Al2Pt4ScY (space group P-6m2), neutral aluminum vacancy, 32-atom cell; r2SCAN; N(E) within ~0.4 eV of E_F: 0.467 states/eV per atom
Ca3Ga3Ge2Pd (space group P31m); vdW-DF-cx; N(E) within ~0.4 eV of E_F: 0.335 states/eV per atom
rock-salt NZr, selenium on the nitrogen site, 1 in 27; r2SCAN; N(E) within ~0.4 eV of E_F: 0.330 states/eV per atom
Ti3NSe (space group Cmcm), Br substituting for Se, 1 in 6; LDA; N(E) within ~0.4 eV of E_F: 0.651 states/eV per atom
Mo2NiTi3 (space group P4/mmm), neutral molybdenum vacancy, 24-atom cell; HISS; N(E) within ~0.4 eV of E_F: 0.766 states/eV per atom
Au2Mg8Pd (space group Immm), lithium on the magnesium site (next to 2 Au, 8 Mg and 2 Pd), 1 in 32; PBEsol; N(E) within ~0.4 eV of E_F: 0.346 states/eV per atom
N2PZr4 (space group Cmcm), neutral helium interstitial defect, 28-atom cell; r2SCAN; N(E) within ~0.4 eV of E_F: 0.415 states/eV per atom
PdZn3 (space group C2/m); GAM; N(E) within ~0.4 eV of E_F: 0.279 states/eV per atom